Ga2I3 (1 1 0) (space group P21/c), 10.2 Å film / BEEF-vdW (remark: doubtful: it includes the strain energy of another functional's geometry) / surface energy γ 0.23 J/m^2
CsAcS2 (space group R3m), (11-20) surface, 8.8 Å film / HISS+SOC / computed bandgap energy 3.54 eV